According to PET-OMat-S (machine-learned potential), Sn5Pb3Se8 (Cm) (remark: doubtful: it includes the strain energy of another functional's geometry) has a mixing enthalpy with respect to Pnma SnSe and Pnma PbSe of 17.73 meV/atom.